Computed values

formula	case	theory	remark	result
gas-phase ion-pair formation e⁻ + Rh(thd)(CO) → Rh(thd)⁻ + CO⁺ + e⁻	thd: 2,2,6,6-tetramethyl-3,5-heptanedionato	ωB97M-V//ωB97X-D3(BJ)	not checked against measurements; a ground state's spin is unsure; spin-contaminated	thermodynamic energy threshold E$_{thr}$ at 0 K 15.62 eV
surface decomposition of CH$_{3}$CHCHC* to CH$_{2}$CHCHC* + H* on the Si termination of tetragonal-phase WSi$_{2}$(112)	-	harmonic transition-state theory on rev-vdW-DF2	this method missed its lab check on barriers; the surface itself rearranges	log10 of the backward rate constant in site⁻¹ s⁻¹ at 300 °C and unit coverages 1.2
Pt adsorbed on a freestanding phosphorene monolayer	-	HSE	such sites, shapes and spins missed their lab check	height of platinum above the surface atomic plane of the 2D layer (charge state -1) 0.47 Å; Pt Bader charge, charge state -1 -0.33 e
reaction Al(CH3CH(CH3)O)(CH3)2* → Al(CH3CH(CH3)O)(CH3)* + CH3* on Al-terminated γ-TiAl(110)	-	rev-vdW-DF2	this method puts whole depositions too far uphill	reaction energy at infinite separation of the adsorbed species 0.04 eV